DFT results

According to r²SCAN + Landauer transport, the fcc Ir(111) – a-TiN – fcc Ir(111) junction, a-TiN melt-quenched and about 15 Å thick (mean of 3 small samples, listed from the bottom up, close-packed rows parallel, the two leads aligned) (remark: this method missed its lab check on sharp joins of pure metals; a learned potential made the glass) has an AR of 7.73 fΩ m².
According to LAK + Landauer transport, the [1-210] symmetric tilt grain boundary with boundary plane (30-35) in hcp Ru (remark: the same calculation in r2SCAN missed its lab check) has an AR of 0.661 fΩ m², a mean electron reflectance of 53.2 % and an areal Landauer conductance of 0.8041 ×10¹⁵ S/m².
According to PBEsol with spin–orbit coupling + Landauer transport, bcc-W(110)/W₂C/bcc-W(110) with a roughly 10 Å melt-quenched W₂C layer (best of 3 small samples by total energy, bottom/middle/top order, close-packed rows ∥ close-packed rows) (remark: the same calculation in r2SCAN missed its lab check on sharp joins of pure metals; a learned potential made the glass; the film has reacted with the leads) has an AR of 3.13 fΩ m², a mean electron reflectance of 69.9 % and an areal Landauer conductance of 0.2236 ×10¹⁵ S/m².
At the LAK + Landauer transport level, the Σ3 (112)[1-10] symmetric tilt grain boundary in fcc Au (remark: the same calculation in r2SCAN missed its lab check) shows an AR of 0.186 fΩ m², a mean electron reflectance of 13.9 % and an areal Landauer conductance of 0.7462 ×10¹⁵ S/m².
At the PBEsol + Landauer transport level, the bcc W(110) / 15.1 O atoms per nm² / fcc Cu(111) junction (listed from the bottom up, matched at 14:18 surface cells, strained by up to 1.3%, each crystal's close-packed rows turned from the last one's by 6°) (remark: the same calculation in r2SCAN missed its lab check on sharp joins of pure metals; an idealized interface) shows an AR of 5.10 fΩ m², a 1 − T̄ for electrons incident from the lower W (T̄ = mean transmission probability) of 81.5 %, an electron reflection coefficient R (mean), top Cu side incidence of 85.3 % and an areal Landauer conductance of 0.1636 ×10¹⁵ S/m².
At the PBEsol with spin–orbit coupling + Landauer transport level, the Σ65 (970)[001] symmetric tilt grain boundary in bcc Ta (remark: the same calculation in r2SCAN missed its lab check) shows an AR of 0.484 fΩ m², a mean electron reflectance of 46.0 % and an areal Landauer conductance of 0.9505 ×10¹⁵ S/m².
At the LAK + Landauer transport level, the (21-34) boundary between twin-related grains of close-packed hexagonal Re (remark: the same calculation in r2SCAN missed its lab check) shows an AR of 1.23 fΩ m², a mean electron reflectance of 59.5 % and an areal Landauer conductance of 0.4836 ×10¹⁵ S/m².
According to LAK + Landauer transport, the bcc Mo(110) / Mo-terminated A15 Mo3Al(001) junction (ordered bottom → top, 14:4 lateral supercell, strained ≤2.3%, close-packed directions in parallel) (remark: the same calculation in r2SCAN missed its lab check on sharp joins of pure metals; an idealized interface; may not be converged; a lower structure may exist) has an AR of 1.99 fΩ m², a 1 − T̄ for electrons incident from the lower Mo (T̄ = mean transmission probability) of 73.0 %, a mean R for electrons entering the interface from the upper Mo₃Al of 48.1 % and an areal Landauer conductance of 0.3047 ×10¹⁵ S/m².
At the PBEsol with spin–orbit coupling + Landauer transport level, the W/O/W sandwich with bcc (110) leads and an O coverage of 7 atoms/nm² (bottom-to-top order, close-packed directions parallel) (remark: the same calculation in r2SCAN missed its lab check on sharp joins of pure metals; an idealized interface) shows an AR of 1.10 fΩ m², a mean electron reflectance of 45.0 % and an areal Landauer conductance of 0.4102 ×10¹⁵ S/m².
At the LAK + Landauer transport level, the contact between two (001) faces of C54-phase TiSi₂ with 6.8 interfacial boron atoms per square nanometer (stacking order from bottom to top, parallel close-packed directions, axes chosen so that a < b < c) (remark: the same calculation in r2SCAN missed its lab check on sharp joins of pure metals; an idealized interface; a lower structure may exist) shows an AR of 2.00 fΩ m², a mean electron reflectance of 52.1 % and an areal Landauer conductance of 0.2599 ×10¹⁵ S/m².
According to PBEsol + Landauer transport, the Σ3 (55-7)/(-1-13)[1-10] asymmetric tilt grain boundary in fcc Rh (remark: the same calculation in r2SCAN missed its lab check) has an AR of 0.362 fΩ m², a mean electron reflection probability for incidence from the (55-7) grain of 43.9 %, a mean electron reflection probability for incidence from the (-1-13) grain of 46.8 % and an areal Landauer conductance of 1.250 ×10¹⁵ S/m².
At the r²SCAN + Landauer transport level, the Σ43 (335)[1-10] symmetric tilt grain boundary in fluorite NiSi2 (remark: this method missed its lab check on pure metals' clean boundaries) shows an AR of 3.60 fΩ m², a mean electron reflectance of 67.0 % and an areal Landauer conductance of 0.1859 ×10¹⁵ S/m².
At the LAK + Landauer transport level, the CsCl-type NiAl(110) / Si-terminated fluorite NiSi2(111) junction (from bottom to top, interface supercell of 12:11 surface cells, strain no more than 1.8%, close-packed rows 6° off those of the crystal before) (remark: the same calculation in r2SCAN missed its lab check on sharp joins of pure metals; an idealized interface) shows an AR of 4.17 fΩ m², an average reflected fraction of electrons incident from the lower NiAl crystal of 82.5 %, a mean R for electrons entering the interface from the upper NiSi₂ of 66.8 % and an areal Landauer conductance of 0.1791 ×10¹⁵ S/m².
According to PBEsol + Landauer transport, the hcp Ru(0001) / bcc Mo(110) junction (listed from the bottom up, matched at 15:14 surface cells, strained by up to 1.4%, each crystal's close-packed rows turned from the last one's by 11°) (remark: the same calculation in r2SCAN missed its lab check; an idealized interface) has an AR of 0.791 fΩ m², a 1 − T̄ for electrons incident from the lower Ru (T̄ = mean transmission probability) of 59.8 %, an electron reflection coefficient R (mean), top Mo side incidence of 45.5 % and an areal Landauer conductance of 0.6656 ×10¹⁵ S/m².
According to PBEsol + Landauer transport, the Σ33 (118)[1-10] symmetric tilt grain boundary in fcc Al (remark: the same calculation in r2SCAN missed its lab check) has an AR of 0.291 fΩ m², a mean electron reflectance of 30.9 % and an areal Landauer conductance of 1.062 ×10¹⁵ S/m².
At the LAK + Landauer transport level, aluminum on the rhodium sublattice at the asymmetric Σ75 boundary between (3 -4 0) and (2 -11 10) grains of CsCl-type RhAl misoriented by 52.2° (lowest-energy configuration found, 3.01 antisites/nm²) (remark: the same calculation in r2SCAN missed its lab check on pure metals' clean boundaries) shows an AR of 5.25 fΩ m², a mean electron reflection probability for incidence from the (3 -4 0) grain of 68.2 %, a mean electron reflection probability for incidence from the (2 -11 10) grain of 67.9 % and an areal Landauer conductance of 0.1295 ×10¹⁵ S/m².